{"compound": "InAlP2", "space_group": "P-4m2", "system": "Rh on Al's site", "method": "HSE06", "remark": "less sure for a partly filled d or f shell; a charge may not be stable; a lower state may be missing", "(+1/+2) CTL above the VBM [eV]": 0.01, "(+1/+2) CTL below the CBM [eV]": 2.26}